According to LAK on r2SCAN geometries, a Zn atom (bonded to 4 O; 3.91 Å from the defect) at an O vacancy (charge 0; the missing O was bonded to 1 In and 2 Ga; nearest metals Ga at 1.5 Å, In at 1.9 Å, Ga at 2.7 Å, Zn at 3.2 Å and Zn at 3.3 Å) in underdense amorphous InGaZnO₄ of density 4.75 g/cm³ (remark: such values missed their lab check; a learned potential made the glass) has a quadrupole coupling C_Q of ⁶⁷Zn of 22.4 MHz.